Crystal & Space group & Method & Result \\
\hline
Y2Pd5Sn2 & P4/mmm & r²SCAN & imaginary dielectric function ε2 (interband only) at 3 eV 11; imaginary dielectric function ε2 (interband only) at 5 eV 7.6 \\
MgNb₂Pd₉ & P4/mmm & r²SCAN & imaginary dielectric function ε2 (interband only) at 0.5 eV 31; imaginary dielectric function ε2 (interband only) at 0.75 eV 29; imaginary dielectric function ε2 (interband only) at 1 eV 33; imaginary dielectric function ε2 (interband only) at 1.25 eV 46; imaginary dielectric function ε2 (interband only) at 1.5 eV 43; imaginary dielectric function ε2 (interband only) at 2 eV 42 \\
GaSnBi₂ & P4/mmm & r2SCAN+rVV10 & imaginary dielectric function ε2 (interband only) at 0.5 eV 107; imaginary dielectric function ε2 (interband only) at 0.75 eV 74; imaginary dielectric function ε2 (interband only) at 1 eV 48; imaginary dielectric function ε2 (interband only) at 1.25 eV 49; imaginary dielectric function ε2 (interband only) at 1.5 eV 43; imaginary dielectric function ε2 (interband only) at 2 eV 32 \\
CoNi₂IrAl₄ & R3̄m & r²SCAN & imaginary dielectric function ε2 (interband only) at 0.5 eV 65; imaginary dielectric function ε2 (interband only) at 0.75 eV 33; imaginary dielectric function ε2 (interband only) at 1 eV 29; imaginary dielectric function ε2 (interband only) at 1.25 eV 23; imaginary dielectric function ε2 (interband only) at 1.5 eV 16; imaginary dielectric function ε2 (interband only) at 2 eV 13 \\
Sc4SiPSe2 & P2/m & r²SCAN & imaginary dielectric function ε2 (interband only) at 0.5 eV 1.7; imaginary dielectric function ε2 (interband only) at 0.75 eV 2.7; imaginary dielectric function ε2 (interband only) at 1 eV 4.4; imaginary dielectric function ε2 (interband only) at 1.25 eV 8.1; imaginary dielectric function ε2 (interband only) at 1.5 eV 10; imaginary dielectric function ε2 (interband only) at 2 eV 13 \\
Y₈GaTe₄Se₃ & R3̄m & r2SCAN+rVV10 & imaginary dielectric function ε2 (interband only) at 3 eV 4.6; imaginary dielectric function ε2 (interband only) at 5 eV 8.2 \\
Ca₃Rh₉Sn₃Si₂ & P6̄2m & r²SCAN & imaginary dielectric function ε2 (interband only) at 3 eV 9.8; imaginary dielectric function ε2 (interband only) at 5 eV 8.0 \\
La₈Sb₄AsTe₃ & R3̄m & r2SCAN+rVV10 & imaginary dielectric function ε2 (interband only) at 3 eV 9.2; imaginary dielectric function ε2 (interband only) at 5 eV 9.2 \\
AgIn₅O₈ & F4̄3m & r²SCAN & imaginary dielectric function ε2 (interband only) at 3 eV 1.0; imaginary dielectric function ε2 (interband only) at 5 eV 1.9 \\
CaCuZn₂ & R3m & r²SCAN & imaginary dielectric function ε2 (interband only) at 0.5 eV 47; imaginary dielectric function ε2 (interband only) at 0.75 eV 24; imaginary dielectric function ε2 (interband only) at 1 eV 13; imaginary dielectric function ε2 (interband only) at 1.25 eV 12; imaginary dielectric function ε2 (interband only) at 1.5 eV 8.9; imaginary dielectric function ε2 (interband only) at 2 eV 6.2 \\
Er2Ni2Al & Immm & r²SCAN & imaginary dielectric function ε2 (interband only) at 3 eV 12; imaginary dielectric function ε2 (interband only) at 5 eV 6.0 \\
YNi₄Ga & P6̄m2 & r²SCAN & imaginary dielectric function ε2 (interband only) at 3 eV 10; imaginary dielectric function ε2 (interband only) at 5 eV 6.7 \\